CsCl-type MnPd, point defect Pb_Mn, 1 in 16 / N12 / density of electronic states g(E) within roughly 0.4 eV on either side of the Fermi level: 0.724 states/eV per atom / near-EF spin polarization: -2.90 % / total spin moment ms of the cell: 3.759 μ_B / maximum atom-resolved spin moment: 3.696 μ_B